{"compound": "GeBi2Te4", "space_group": "R3m", "system": "sheet, 1L nanosheet", "method": "HSE06 hybrid DFT", "remark": "doubtful", "ionization potential [eV]": 5.50}
{"compound": "tin germanide (SnGe3)", "space_group": "R3m", "system": "(11-20) surface, 4.2-Å-thick slab passivated with hydrogen", "method": "DFT-LDA", "ionization potential [eV]": 5.01}
{"compound": "4H-zinc sulphide (10-10)", "space_group": "P63mc", "system": "13.3-Å-thick slab", "method": "PBEsol+D3", "ionization potential [eV]": 5.91, "measured": "ZnS (phase not stated): ionisation energy 7.5 eV (photothreshold)"}
{"compound": "BaMgC2O6", "space_group": "R-3m", "system": "(11-20) surface, 7.6 Å film", "method": "DFT (PBE)", "ionization potential [eV]": 6.37}